Ge2BiSbTe5(010) surface [Cm], d_slab = 12.3 Å / TPSS / electron affinity 3.96 eV
matlockite-type PbFI, freestanding sheet, number of layers: 1 / HSE06@PBE / electron affinity 3.99 eV